ordered Co2Sn1.5Ge1.5Te3 [R-3], temperature: 300 / Boltzmann equation in r2SCAN / average κ_L at 300 K (BTE, r2SCAN) 3.40 W/m-K / lattice thermal conductivity along the least conductive direction at 300 K (BTE, r2SCAN) 3.24 W/m-K / anisotropy factor κ_lat(max)/κ_lat(min) at T = 300 K from the BTE with the r2SCAN meta-GGA 1.15 / ⟨Γ/ω⟩ (phonon BTE, r2SCAN, 300 K) 0.72 % / coherence fraction κ_C/(κ_P + κ_C) at 300 K from r2SCAN BTE calculations 5.24 %